Simulation summary

crystal  symmetry  system  method  result
orthorhombic Ti₃Sn₂O₁₀  Cmm2  -  r2SCAN meta-GGA  electronic permittivity 5.60; lowest optical vibration at Γ -73 cm⁻¹; highest vibration at Γ, with the longitudinal shift 791 cm⁻¹
rhombohedral Sc₈N₅(0001) surface  R-3m  -  r2SCAN meta-GGA  work function 4.30 eV
tetragonal CeMg₄Rh₂  P4₂/mnm  -  Eliashberg theory (on r2SCAN's linear response, with PBEsol's spin-orbit correction)  product of λ and the phonons' mean square energy 115 meV²; logarithmic mean energy of the phonons that couple in r2SCAN, with any correction for spin-orbit coupling 11.4 meV
Ca3SnSe4  P4/mmm  (110) surface  r2SCAN+rVV10  surface energy 0.47 J/m2
beta-CrAsO₄(210) surface  -  -  r2SCAN+U  surface energy 1.22 J/m2
TiIr3Al2  C2/m  -  r2SCAN meta-GGA  formation energy -1.04 eV/atom
Cd4Te3S  P-4m2  -  r2SCAN+rVV10  density 5.62 g/cm³; energy above competing phases 24 meV/atom; cohesive energy 2.55 eV/atom
Ag2CdSiTeSe3  Pc  temperature: 300  Boltzmann equation in the hybrid HSE06  mean width of the phonons, as a share of their frequency, in HSE06 at 300 K 10.2 %
tetragonal Cs₄NbO₄(100) surface  I-4  -  r2SCAN+rVV10  work function 1.84 eV
Pr2Pt4Al3  Cmce  (101) surface  r2SCAN meta-GGA  surface energy 1.31 J/m2
triclinic Y₄Zr₃O₁₂  P-1  -  r2SCAN with the gap of HSE06, with independent particles  highest principal refractive index at 450 nm 2.06
hexagonal Ti₃GaC₂  P6₃/mmc  element: Ga  r2SCAN, harmonic  root-mean-square displacement of Ga along one axis at 298 K by r2SCAN 0.094 Å